Relaxed structures from a DFT study of Cl on C's site at the C core of the basal 90° Shockley partial in SiC (P63mc)

They can include metastable forms and reference structures, such as a clean host or a free molecule. Learned potentials proposed many of the starting structures, and made any amorphous part.

The defect in the dipole's cell (C447ClSi448, net moment 1 μB), relaxed in r2SCAN:
896
Lattice="19.5304 -20.1947 -1.4829 17.7455 20.1947 1.5496 0 0 12.3107" pbc="T T T"
C 7.01 -2.968 -0.075
Si 5.33 -2.271 -0.09
C 19.098 -17.971 -0.013
Si 20.888 -17.341 -0.013
C 20.985 -15.453 0.007
C 15.69 -15.422 0
Si 17.459 -14.799 0.006
Si 22.777 -14.828 0.015
C 17.501 -12.907 0.021
C 22.818 -12.928 0.033
Si 15.736 -12.274 0.02
Si 21.043 -12.286 0.029
C 10.432 -10.412 0.023
C 15.738 -10.394 0.033
C 21.055 -10.394 0.042
Si 13.964 -9.776 0.031
Si 19.274 -9.76 0.04
C 8.651 -7.952 0.003
C 13.943 -7.897 0.044
Si 10.425 -7.354 0.031
C 10.418 -5.504 0.048
C 31.807 -5.318 0.036
Si 6.939 -4.853 -0.028
Si 28.177 -4.566 0.041
C 33.727 -2.813 0.012
C 28.168 -2.596 0.016
Si 31.956 -2.146 -0.001
Si 26.395 -12.317 0.05
C 26.402 -10.401 0.054
Si 24.623 -9.749 0.05
C 19.253 -7.865 0.053
C 24.617 -7.834 0.061
C 29.971 -7.825 0.053
Si 15.7 -7.258 0.051
Si 21.025 -7.231 0.059
Si 26.4 -7.174 0.063
C 15.65 -5.375 0.067
C 20.971 -5.342 0.074
C 26.383 -5.257 0.073
Si 12.151 -4.82 0.065
Si 17.4 -4.728 0.073
Si 22.741 -4.692 0.081
C 12.107 -2.94 0.1
C 17.292 -2.837 0.089
C 22.622 -2.801 0.102
Si 10.351 -2.41 0.122
Si 15.505 -2.219 0.091
Si 20.799 -2.187 0.096
Si 26.216 -2.065 0.11
C 15.311 -0.332 0.099
C 20.576 -0.305 0.109
Si 13.516 0.286 0.12
Si 18.78 0.321 0.099
C 25.814 -0.222 0.234
Si 24.039 0.364 0.153
C 9.98 -0.578 0.391
C 8.434 -0.551 1.101
Si 4.591 0.376 1.169
C 4.397 -2.911 1.445
Si 7.914 -2.376 1.436
C 2.875 -0.325 1.423
C 29.634 -0.19 1.379
Si 18.235 -17.331 1.528
C 18.329 -15.441 1.542
Si 14.83 -14.775 1.541
Si 20.107 -14.811 1.548
Si 7.774 -7.358 1.535
C 7.788 -5.5 1.516
C 30.995 -2.759 1.548
Si 2.674 -2.233 1.465
Si 34.652 -2.186 1.545
Si 29.203 -2.038 1.525
C 34.87 -0.293 1.518
Si 36.658 0.334 1.525
Si 31.405 0.385 1.47
C 4.948 2.172 1.46
C 31.586 2.277 1.521
Si 6.859 2.708 1.478
Si 33.352 2.883 1.533
Si 28.165 3.014 1.537
C 6.841 4.636 1.515
C 12.21 9.782 1.549
Si 10.431 10.441 1.543
C 15.795 12.308 1.535
C 21.098 12.28 1.54
Si 17.576 12.925 1.533
Si 22.873 12.872 1.536
Si 12.237 12.976 1.532
C 17.632 14.819 1.517
C 22.909 14.754 1.514
Si 19.415 15.439 1.509
Si 14.087 15.484 1.514
C 19.532 17.341 1.488
Si 17.784 17.989 1.488
C 25.494 -12.961 1.581
C 14.859 -12.891 1.556
C 20.153 -12.915 1.564
Si 13.092 -12.27 1.556
Si 18.383 -12.281 1.563
Si 23.719 -12.299 1.574
C 13.09 -10.401 1.567
C 18.391 -10.394 1.576
C 23.729 -10.396 1.585
Si 11.315 -9.802 1.565
Si 16.615 -9.763 1.575
Si 21.946 -9.756 1.584
Si 27.294 -9.747 1.594
C 11.303 -7.937 1.574
C 16.59 -7.874 1.589
C 21.93 -7.854 1.596
C 27.296 -7.821 1.599
Si 13.057 -7.293 1.585
Si 18.355 -7.242 1.595
Si 23.709 -7.209 1.601
Si 29.077 -7.166 1.591
C 13.025 -5.419 1.605
C 18.299 -5.356 1.611
C 23.666 -5.313 1.616
C 29.09 -5.235 1.582
Si 9.555 -4.909 1.588
Si 14.764 -4.752 1.61
Si 20.059 -4.714 1.616
Si 30.918 -4.656 1.572
Si 25.446 -4.641 1.62
C 9.569 -3.081 1.633
C 14.678 -2.863 1.631
C 19.94 -2.823 1.634
C 25.349 -2.747 1.647
Si 12.908 -2.26 1.638
Si 18.137 -2.202 1.632
Si 23.488 -2.153 1.645
C 17.933 -0.317 1.642
Si 16.131 0.309 1.649
C 10.585 2.115 1.596
C 15.952 2.204 1.624
C 21.252 2.229 1.625
C 26.43 2.389 1.622
Si 12.357 2.797 1.609
Si 17.714 2.837 1.619
Si 22.993 2.873 1.625
C 12.267 4.693 1.587
C 17.625 4.728 1.597
C 22.926 4.761 1.6
C 28.181 4.87 1.55
Si 8.647 5.288 1.557
Si 14.045 5.344 1.588
Si 19.389 5.363 1.595
Si 24.67 5.426 1.59
Si 29.948 5.45 1.55
C 8.642 7.217 1.552
C 14.004 7.248 1.571
C 19.345 7.258 1.577
C 24.647 7.301 1.576
C 29.957 7.323 1.564
Si 12.215 7.873 1.563
Si 17.565 7.878 1.573
Si 22.874 7.89 1.576
Si 28.183 7.921 1.565
C 17.551 9.77 1.556
C 22.859 9.766 1.563
Si 15.776 10.406 1.551
Si 21.09 10.389 1.556
Si 26.402 10.377 1.564
C 12.73 -0.371 1.661
C 23.205 -0.28 1.682
Si 10.955 0.219 1.728
Si 21.418 0.336 1.652
Si 26.631 0.531 1.81
Cl 5.59 -0.387 2.91
Si 8.418 0.181 2.939
Si 28.812 0.542 2.888
Si 6.963 -4.884 3.046
C 7.016 -3.004 2.986
Si 5.269 -2.654 3.011
C 32.239 -0.262 3.018
Si 2.03 0.328 2.985
C 7.847 2.075 2.997
C 2.234 2.207 3.006
Si 4.043 2.82 3.004
C 4.134 4.707 3.031
Si 5.946 5.313 3.044
Si 22.042 15.367 3.028
C 16.882 17.359 3.033
C 19.099 -17.972 3.065
Si 20.888 -17.343 3.069
C 20.985 -15.455 3.083
C 15.69 -15.422 3.078
Si 17.46 -14.8 3.083
Si 22.777 -14.828 3.087
C 17.501 -12.907 3.099
C 22.818 -12.928 3.107
Si 15.736 -12.274 3.098
Si 21.043 -12.286 3.105
Si 26.395 -12.318 3.124
C 10.431 -10.411 3.101
C 15.738 -10.394 3.11
C 21.055 -10.394 3.119
C 26.402 -10.402 3.129
Si 13.964 -9.775 3.109
Si 19.274 -9.76 3.118
Si 24.622 -9.749 3.127
C 8.65 -7.945 3.084
C 13.943 -7.895 3.123
C 19.253 -7.865 3.132
C 24.617 -7.834 3.138
C 29.971 -7.825 3.131
Si 10.423 -7.343 3.112
Si 15.699 -7.257 3.13
Si 21.025 -7.231 3.137
Si 26.4 -7.175 3.14
C 10.412 -5.489 3.13
C 15.649 -5.374 3.149
C 31.808 -5.318 3.113
Si 12.142 -4.798 3.141
Si 28.177 -4.566 3.119
C 33.729 -2.814 3.088
C 28.168 -2.596 3.093
Si 31.957 -2.146 3.076
Si 34.022 0.349 3.052
C 34.203 2.24 3.07
C 29.009 2.399 3.059
Si 9.64 2.753 3.115
Si 30.761 2.942 3.064
C 9.57 4.659 3.105
C 14.949 4.714 3.134
C 20.282 4.738 3.138
C 25.549 4.831 3.13
C 30.814 4.819 3.086
Si 11.354 5.32 3.12
Si 16.722 5.354 3.133
Si 22.038 5.379 3.135
Si 27.304 5.464 3.097
C 11.325 7.234 3.104
C 16.678 7.253 3.114
C 22 7.268 3.118
C 27.298 7.329 3.103
Si 9.539 7.867 3.091
Si 14.893 7.876 3.109
Si 20.225 7.879 3.114
Si 25.524 7.91 3.112
C 9.54 9.787 3.083
C 14.884 9.774 3.093
C 20.208 9.766 3.098
C 25.514 9.776 3.105
Si 13.106 10.419 3.087
Si 18.437 10.397 3.093
Si 23.741 10.381 3.099
C 13.124 12.329 3.074
C 18.451 12.294 3.076
C 23.741 12.26 3.084
Si 14.913 12.943 3.071
Si 20.224 12.9 3.074
C 14.968 14.839 3.056
C 20.269 14.793 3.055
Si 16.763 15.46 3.052
C 20.971 -5.342 3.153
C 26.383 -5.257 3.15
Si 17.398 -4.727 3.153
Si 22.741 -4.692 3.159
C 12.088 -2.911 3.168
C 17.287 -2.836 3.171
C 22.622 -2.801 3.181
Si 10.332 -2.326 3.167
Si 15.496 -2.218 3.178
Si 20.799 -2.187 3.175
Si 26.216 -2.065 3.188
C 10.174 -0.433 3.233
C 15.284 -0.332 3.201
C 20.575 -0.304 3.189
Si 13.469 0.281 3.233
Si 18.778 0.322 3.181
Si 24.039 0.364 3.23
C 13.264 2.176 3.172
C 18.612 2.215 3.162
C 23.866 2.259 3.168
Si 15.038 2.821 3.161
Si 20.365 2.849 3.16
Si 25.573 2.962 3.159
C 25.815 -0.222 3.311
C 7.692 -0.572 4.381
C 2.857 -0.329 4.538
C 29.636 -0.191 4.455
Si 31.407 0.385 4.547
C 4.937 2.173 4.541
Si 6.847 2.724 4.531
C 17.988 19.887 4.546
Si 18.235 -17.331 4.606
C 23.66 -15.468 4.626
C 18.329 -15.441 4.62
Si 14.831 -14.775 4.619
Si 20.108 -14.81 4.625
C 14.859 -12.891 4.634
C 20.154 -12.914 4.641
Si 13.091 -12.269 4.633
Si 18.383 -12.281 4.64
C 13.089 -10.401 4.644
Si 11.314 -9.8 4.642
C 11.302 -7.935 4.649
Si 7.774 -7.346 4.62
C 7.782 -5.484 4.608
Si 30.918 -4.657 4.65
C 4.393 -2.917 4.583
C 30.996 -2.76 4.625
Si 7.808 -2.339 4.569
Si 2.669 -2.237 4.562
Si 34.653 -2.186 4.623
Si 29.204 -2.038 4.602
C 34.871 -0.293 4.594
Si 36.658 0.333 4.604
C 31.587 2.276 4.598
Si 33.353 2.883 4.61
Si 28.165 3.015 4.614
C 6.836 4.646 4.573
C 28.181 4.87 4.628
Si 8.645 5.285 4.633
Si 29.948 5.45 4.628
C 8.642 7.215 4.629
C 14 7.243 4.65
C 29.956 7.323 4.642
Si 12.213 7.87 4.644
Si 28.182 7.922 4.643
C 12.209 9.781 4.629
C 17.55 9.769 4.634
C 22.859 9.767 4.64
Si 10.431 10.44 4.622
Si 15.776 10.406 4.629
Si 21.09 10.389 4.635
Si 26.402 10.382 4.644
C 15.795 12.308 4.613
C 21.097 12.281 4.618
Si 17.576 12.924 4.612
Si 22.871 12.874 4.619
Si 12.238 12.976 4.61
C 17.634 14.82 4.595
C 22.903 14.772 4.6
Si 19.417 15.436 4.592
Si 14.088 15.484 4.592
C 19.537 17.345 4.568
Si 17.785 17.99 4.568
C 25.494 -12.955 4.655
Si 23.718 -12.298 4.65
C 18.391 -10.394 4.653
C 23.729 -10.395 4.662
Si 16.615 -9.763 4.652
Si 21.945 -9.755 4.661
Si 27.293 -9.747 4.672
C 16.591 -7.874 4.666
C 21.93 -7.854 4.674
C 27.296 -7.821 4.676
Si 13.055 -7.287 4.661
Si 18.355 -7.242 4.672
Si 23.709 -7.209 4.679
Si 29.077 -7.167 4.669
C 13.017 -5.411 4.679
C 18.298 -5.356 4.689
C 23.667 -5.313 4.693
C 29.09 -5.235 4.659
Si 9.541 -4.86 4.656
Si 14.754 -4.747 4.689
Si 20.058 -4.714 4.695
Si 25.446 -4.641 4.697
C 9.528 -3.001 4.686
C 14.653 -2.855 4.712
C 19.938 -2.822 4.712
C 25.349 -2.747 4.725
Si 12.869 -2.249 4.725
Si 18.134 -2.201 4.712
Si 23.488 -2.153 4.723
C 17.928 -0.316 4.723
Si 16.122 0.31 4.734
Si 21.419 0.336 4.73
C 10.531 2.113 4.708
C 15.949 2.204 4.706
C 21.252 2.23 4.703
C 26.43 2.389 4.699
Si 12.327 2.776 4.706
Si 17.712 2.837 4.698
Si 22.993 2.873 4.703
C 12.254 4.679 4.668
C 17.623 4.727 4.676
C 22.926 4.761 4.677
Si 14.036 5.335 4.669
Si 19.388 5.363 4.674
Si 24.67 5.427 4.668
C 19.344 7.257 4.655
C 24.647 7.302 4.653
Si 17.564 7.876 4.651
Si 22.874 7.89 4.654
C 12.589 -0.371 4.797
C 23.206 -0.279 4.759
Si 4.545 0.385 4.779
Si 10.7 0.208 4.861
Si 26.632 0.531 4.886
Si 7.31 0.204 5.912
Si 28.814 0.543 5.963
C 19.097 -17.971 6.145
Si 6.923 -4.86 6.138
C 6.968 -3 6.105
Si 5.295 -2.274 6.118
C 5.459 -0.37 6.119
C 32.24 -0.262 6.096
Si 2 0.321 6.107
Si 34.023 0.349 6.13
C 7.66 2.093 6.091
C 2.232 2.209 6.089
C 34.204 2.24 6.147
C 29.009 2.399 6.136
Si 4.044 2.85 6.109
Si 30.762 2.942 6.141
Si 5.944 5.323 6.117
Si 14.913 12.943 6.149
C 14.968 14.839 6.134
C 20.268 14.792 6.138
Si 16.763 15.46 6.132
C 16.883 17.359 6.112
Si 20.888 -17.34 6.153
C 20.985 -15.451 6.162
C 15.691 -15.422 6.155
Si 17.46 -14.799 6.161
Si 22.775 -14.821 6.172
C 17.501 -12.906 6.176
C 22.818 -12.922 6.186
Si 15.736 -12.273 6.175
Si 21.043 -12.284 6.183
Si 26.393 -12.317 6.203
C 10.431 -10.411 6.177
C 15.737 -10.394 6.188
C 21.055 -10.392 6.197
C 26.401 -10.401 6.207
Si 13.963 -9.774 6.186
Si 19.274 -9.759 6.195
Si 24.622 -9.748 6.205
C 8.649 -7.947 6.162
C 13.941 -7.894 6.197
C 19.253 -7.864 6.209
C 24.617 -7.834 6.216
C 29.971 -7.825 6.208
Si 10.418 -7.338 6.181
Si 15.698 -7.255 6.206
Si 21.025 -7.23 6.215
Si 26.4 -7.175 6.218
C 10.402 -5.48 6.195
C 15.646 -5.372 6.224
C 20.971 -5.341 6.23
C 26.384 -5.257 6.228
C 31.808 -5.318 6.191
Si 12.134 -4.801 6.22
Si 17.395 -4.726 6.23
Si 22.741 -4.692 6.237
Si 28.177 -4.566 6.196
C 17.28 -2.834 6.247
C 33.729 -2.813 6.166
C 28.168 -2.596 6.17
Si 31.957 -2.146 6.154
C 18.613 2.216 6.239
C 23.867 2.259 6.246
Si 9.545 2.679 6.209
Si 15.032 2.818 6.24
Si 20.365 2.85 6.237
Si 25.574 2.962 6.236
C 9.53 4.619 6.189
C 14.945 4.711 6.213
C 20.282 4.738 6.216
C 25.549 4.831 6.208
C 30.814 4.819 6.163
Si 11.329 5.295 6.199
Si 16.719 5.352 6.211
Si 22.038 5.379 6.213
Si 27.304 5.464 6.174
C 11.315 7.219 6.181
C 16.676 7.252 6.192
C 22 7.268 6.195
C 27.298 7.329 6.181
Si 9.536 7.865 6.17
Si 14.891 7.873 6.187
Si 20.225 7.879 6.192
Si 25.524 7.911 6.189
C 9.539 9.787 6.16
C 14.883 9.772 6.171
C 20.208 9.765 6.176
C 25.514 9.776 6.183
Si 13.105 10.418 6.165
Si 18.436 10.396 6.171
Si 23.742 10.383 6.177
C 13.124 12.328 6.152
C 18.45 12.293 6.154
C 23.742 12.264 6.162
Si 20.223 12.899 6.155
Si 22.042 15.364 6.161
C 12.066 -2.916 6.254
C 22.622 -2.801 6.258
Si 10.295 -2.374 6.272
Si 15.485 -2.216 6.253
Si 20.799 -2.186 6.252
Si 26.217 -2.065 6.265
C 15.26 -0.331 6.277
C 20.575 -0.304 6.266
Si 13.43 0.279 6.314
Si 18.778 0.322 6.258
Si 24.041 0.364 6.307
C 13.258 2.173 6.254
C 25.817 -0.222 6.389
C 9.855 -0.546 6.538
C 8.239 -0.551 7.287
C 29.635 -0.191 7.532
C 4.399 -2.891 7.645
Si 7.872 -2.387 7.608
Si 2.678 -2.223 7.647
C 2.858 -0.322 7.633
Si 4.66 0.302 7.646
Si 31.406 0.385 7.624
C 4.914 2.188 7.634
Si 6.771 2.774 7.623
C 17.968 19.886 7.633
Si 18.234 -17.329 7.685
C 23.655 -15.467 7.709
C 18.329 -15.439 7.698
Si 14.831 -14.775 7.696
Si 20.107 -14.808 7.704
C 14.859 -12.891 7.711
C 20.154 -12.912 7.719
C 25.491 -12.947 7.739
Si 13.091 -12.269 7.71
Si 18.383 -12.28 7.718
Si 23.716 -12.293 7.73
C 13.088 -10.4 7.721
C 18.39 -10.393 7.731
C 23.727 -10.391 7.741
Si 11.314 -9.8 7.717
Si 16.614 -9.762 7.73
Si 21.944 -9.754 7.739
Si 27.292 -9.747 7.75
C 11.3 -7.933 7.721
C 16.59 -7.874 7.743
Si 7.769 -7.353 7.697
Si 13.054 -7.291 7.736
Si 18.354 -7.242 7.749
Si 29.077 -7.167 7.746
C 7.776 -5.496 7.682
C 29.09 -5.235 7.737
Si 9.539 -4.905 7.743
Si 30.918 -4.657 7.727
C 30.996 -2.759 7.702
Si 34.651 -2.186 7.702
Si 29.204 -2.038 7.679
C 34.866 -0.293 7.676
Si 36.652 0.333 7.692
C 31.587 2.276 7.675
Si 33.353 2.883 7.687
Si 28.165 3.015 7.691
C 6.819 4.677 7.664
C 12.244 4.672 7.746
C 28.181 4.87 7.705
Si 8.633 5.285 7.713
Si 14.029 5.332 7.745
Si 24.671 5.427 7.745
Si 29.948 5.45 7.705
C 8.64 7.216 7.708
C 13.996 7.24 7.727
C 19.344 7.257 7.733
C 24.647 7.302 7.731
C 29.956 7.323 7.719
Si 12.208 7.864 7.719
Si 17.564 7.876 7.729
Si 22.875 7.89 7.731
Si 28.182 7.922 7.72
C 12.207 9.777 7.705
C 17.551 9.769 7.712
C 22.859 9.767 7.717
Si 10.43 10.44 7.699
Si 15.776 10.405 7.707
Si 21.089 10.388 7.713
Si 26.401 10.382 7.721
C 15.795 12.307 7.691
C 21.095 12.276 7.696
Si 17.576 12.924 7.691
Si 22.868 12.869 7.702
Si 12.237 12.976 7.688
C 22.897 14.745 7.69
C 17.631 14.819 7.674
Si 19.414 15.438 7.678
Si 14.088 15.484 7.67
C 19.53 17.341 7.654
Si 17.782 17.988 7.651
C 21.93 -7.853 7.752
C 27.295 -7.821 7.754
Si 23.709 -7.209 7.757
C 13.016 -5.416 7.755
C 18.298 -5.355 7.765
C 23.667 -5.313 7.771
Si 14.753 -4.748 7.765
Si 20.058 -4.713 7.771
Si 25.446 -4.642 7.775
C 9.546 -3.072 7.794
C 14.648 -2.855 7.788
C 19.938 -2.822 7.788
C 25.35 -2.747 7.802
Si 12.862 -2.255 7.802
Si 18.132 -2.201 7.786
Si 23.489 -2.153 7.8
C 17.926 -0.315 7.796
C 23.208 -0.279 7.836
Si 16.117 0.31 7.804
Si 21.422 0.336 7.806
C 10.512 2.088 7.785
C 15.949 2.203 7.78
C 21.254 2.23 7.779
C 26.43 2.389 7.777
Si 12.313 2.769 7.779
Si 17.712 2.837 7.774
Si 22.994 2.873 7.78
C 17.623 4.727 7.753
C 22.926 4.761 7.754
Si 19.388 5.363 7.751
C 12.567 -0.374 7.876
Si 10.686 0.188 7.989
Si 26.632 0.531 7.965
Si 7.482 0.21 8.927
Si 28.813 0.542 9.041
C 5.594 -0.368 9.089
C 7.682 2.105 9.142
C 19.095 -17.969 9.223
Si 20.886 -17.337 9.223
C 15.69 -15.422 9.233
C 20.983 -15.448 9.242
Si 17.459 -14.799 9.239
Si 22.774 -14.819 9.247
C 8.649 -7.95 9.239
Si 6.931 -4.855 9.207
C 6.998 -2.98 9.163
C 33.726 -2.814 9.244
C 28.168 -2.596 9.248
Si 5.318 -2.265 9.16
Si 31.956 -2.146 9.232
C 32.235 -0.262 9.174
Si 2.021 0.323 9.165
Si 34.018 0.35 9.209
C 2.227 2.214 9.171
C 34.202 2.24 9.226
C 29.009 2.399 9.214
Si 4.041 2.839 9.17
Si 30.762 2.941 9.219
C 30.814 4.819 9.241
Si 5.933 5.336 9.204
Si 9.535 7.866 9.247
C 9.538 9.787 9.238
C 14.883 9.772 9.247
Si 13.105 10.417 9.241
Si 18.438 10.398 9.248
C 13.123 12.328 9.229
C 18.452 12.295 9.232
C 23.74 12.254 9.242
Si 14.913 12.942 9.227
Si 20.227 12.907 9.232
C 14.967 14.838 9.212
C 20.275 14.798 9.216
Si 22.052 15.406 9.221
Si 16.762 15.46 9.211
C 16.88 17.358 9.193
C 17.501 -12.906 9.254
C 22.817 -12.921 9.266
Si 15.736 -12.274 9.253
Si 21.042 -12.284 9.262
Si 26.394 -12.316 9.284
C 10.432 -10.412 9.254
C 15.738 -10.394 9.265
C 21.054 -10.392 9.275
C 26.401 -10.401 9.287
Si 13.964 -9.776 9.263
Si 19.274 -9.759 9.273
Si 24.622 -9.748 9.284
C 13.942 -7.896 9.274
C 19.252 -7.864 9.286
C 24.617 -7.834 9.294
C 29.971 -7.825 9.286
Si 10.422 -7.352 9.263
Si 15.698 -7.256 9.283
Si 21.025 -7.231 9.292
Si 26.4 -7.174 9.296
C 10.41 -5.501 9.28
C 15.647 -5.373 9.299
C 20.971 -5.341 9.307
C 26.384 -5.257 9.306
C 31.807 -5.318 9.269
Si 12.141 -4.814 9.299
Si 17.396 -4.727 9.306
Si 22.741 -4.692 9.314
Si 28.177 -4.566 9.274
C 12.083 -2.929 9.337
C 17.282 -2.835 9.322
C 22.623 -2.801 9.335
Si 15.489 -2.217 9.327
Si 20.8 -2.187 9.328
Si 26.217 -2.065 9.343
C 15.264 -0.331 9.348
C 20.579 -0.304 9.34
Si 18.784 0.322 9.33
C 13.258 2.173 9.323
C 18.615 2.216 9.314
C 23.867 2.259 9.323
Si 9.556 2.692 9.283
Si 15.034 2.819 9.313
Si 20.367 2.85 9.314
Si 25.574 2.962 9.314
C 9.534 4.625 9.267
C 14.945 4.712 9.288
C 20.283 4.738 9.293
C 25.549 4.831 9.285
Si 11.33 5.298 9.277
Si 16.72 5.353 9.287
Si 22.039 5.379 9.29
Si 27.304 5.463 9.252
C 11.315 7.22 9.26
C 16.676 7.252 9.269
C 22 7.268 9.272
C 27.298 7.328 9.258
Si 14.89 7.872 9.263
Si 20.225 7.879 9.269
Si 25.524 7.91 9.266
C 20.208 9.765 9.254
C 25.514 9.774 9.26
Si 23.741 10.379 9.256
Si 10.319 -2.403 9.362
Si 13.437 0.279 9.383
Si 24.041 0.364 9.385
C 25.816 -0.222 9.467
C 9.897 -0.57 9.651
C 8.306 -0.555 10.35
C 29.633 -0.19 10.611
Si 4.746 0.292 10.622
C 4.419 -2.882 10.708
Si 7.895 -2.387 10.675
Si 2.693 -2.222 10.707
C 2.911 -0.322 10.682
Si 31.404 0.385 10.703
C 4.937 2.182 10.695
Si 6.79 2.768 10.691
C 6.827 4.672 10.739
Si 14.087 15.484 10.747
C 19.529 17.341 10.733
Si 17.785 17.991 10.73
C 17.973 19.889 10.715
Si 18.233 -17.329 10.761
C 23.662 -15.469 10.784
C 18.328 -15.439 10.776
Si 14.831 -14.775 10.774
Si 20.106 -14.808 10.782
C 25.496 -12.958 10.819
C 14.859 -12.891 10.789
C 20.153 -12.913 10.798
Si 13.092 -12.271 10.788
Si 18.383 -12.281 10.796
Si 23.719 -12.298 10.81
C 13.09 -10.402 10.799
C 18.39 -10.394 10.809
C 23.729 -10.395 10.819
Si 11.316 -9.804 10.796
Si 16.614 -9.763 10.807
Si 21.945 -9.756 10.817
Si 27.293 -9.746 10.828
C 11.304 -7.941 10.802
C 16.59 -7.874 10.82
C 21.93 -7.854 10.829
C 27.296 -7.82 10.832
Si 7.77 -7.353 10.772
Si 13.057 -7.296 10.815
Si 18.355 -7.242 10.826
Si 23.709 -7.209 10.835
Si 29.077 -7.166 10.824
C 7.778 -5.493 10.757
C 13.024 -5.423 10.832
C 18.299 -5.356 10.842
C 23.667 -5.313 10.849
C 29.089 -5.235 10.815
Si 9.546 -4.915 10.823
Si 14.759 -4.751 10.842
Si 20.059 -4.714 10.848
Si 30.917 -4.656 10.805
C 30.995 -2.759 10.781
Si 34.649 -2.186 10.779
Si 29.203 -2.038 10.757
C 34.861 -0.292 10.752
Si 36.646 0.335 10.76
C 31.586 2.276 10.753
Si 17.717 2.838 10.848
Si 33.352 2.883 10.766
Si 28.165 3.014 10.769
C 12.25 4.676 10.822
C 17.626 4.728 10.829
C 22.926 4.761 10.832
C 28.181 4.869 10.783
Si 8.638 5.289 10.79
Si 14.034 5.335 10.822
Si 19.39 5.364 10.828
Si 24.671 5.426 10.823
Si 29.948 5.45 10.783
C 8.641 7.218 10.785
C 13.998 7.242 10.805
C 19.345 7.258 10.81
C 24.647 7.301 10.808
C 29.957 7.323 10.797
Si 12.21 7.867 10.796
Si 17.565 7.878 10.805
Si 22.874 7.889 10.809
Si 28.182 7.921 10.798
C 12.208 9.779 10.782
C 17.551 9.77 10.789
C 22.858 9.764 10.796
Si 10.43 10.441 10.776
Si 15.776 10.406 10.783
Si 21.09 10.39 10.79
Si 26.401 10.379 10.798
C 15.795 12.308 10.768
C 21.097 12.279 10.773
Si 17.577 12.925 10.767
Si 22.87 12.878 10.775
Si 12.237 12.976 10.765
C 17.632 14.819 10.752
C 22.903 14.757 10.758
Si 19.417 15.442 10.751
Si 25.446 -4.641 10.853
C 9.56 -3.085 10.878
C 14.663 -2.859 10.865
C 19.941 -2.823 10.864
C 25.349 -2.747 10.88
Si 12.884 -2.259 10.88
Si 18.138 -2.202 10.861
Si 23.488 -2.153 10.878
C 12.607 -0.374 10.949
C 17.939 -0.316 10.866
C 23.206 -0.28 10.914
Si 16.139 0.31 10.869
Si 21.42 0.336 10.884
C 10.531 2.086 10.854
C 15.957 2.204 10.851
C 21.252 2.229 10.857
C 26.43 2.388 10.855
Si 12.327 2.774 10.851
Si 22.993 2.873 10.858
Si 26.631 0.531 11.044
Si 10.738 0.183 11.075
Si 7.551 0.219 12.024
C 5.622 -0.37 12.146
Si 28.812 0.543 12.12
Si 2.012 0.324 12.197
C 7.714 2.102 12.21
C 2.236 2.212 12.241
Si 4.052 2.849 12.223
C 32.236 -0.262 12.253
Si 34.019 0.35 12.287
C 34.201 2.241 12.304
C 29.008 2.399 12.292
Si 30.761 2.941 12.297
C 9.544 4.632 12.341
C 30.814 4.819 12.319
Si 5.947 5.318 12.287
Si 27.304 5.463 12.33
C 11.318 7.226 12.337
C 16.679 7.255 12.346
C 27.299 7.328 12.336
Si 9.537 7.868 12.324
Si 14.893 7.876 12.34
Si 20.225 7.879 12.347
Si 25.524 7.908 12.344
C 9.539 9.788 12.316
C 14.884 9.774 12.324
C 20.208 9.766 12.331
C 25.514 9.772 12.338
Si 13.106 10.419 12.318
Si 18.438 10.399 12.326
Si 23.742 10.379 12.331
C 13.123 12.329 12.306
C 18.454 12.296 12.309
C 23.741 12.255 12.315
Si 14.913 12.943 12.304
Si 20.229 12.909 12.308
C 14.966 14.838 12.289
C 20.28 14.801 12.291
Si 22.06 15.41 12.284
Si 16.761 15.46 12.286
C 16.877 17.358 12.268
C 13.283 2.18 12.39
C 18.613 2.215 12.393
C 23.866 2.259 12.401
Si 9.592 2.704 12.353
Si 15.048 2.826 12.386
Si 20.365 2.849 12.392
Si 25.573 2.962 12.392
C 14.953 4.717 12.364
C 20.282 4.738 12.371
C 25.549 4.831 12.363
Si 11.339 5.306 12.353
Si 16.725 5.356 12.363
Si 22.039 5.378 12.368
C 22 7.267 12.35
C 17.974 19.888 13.776
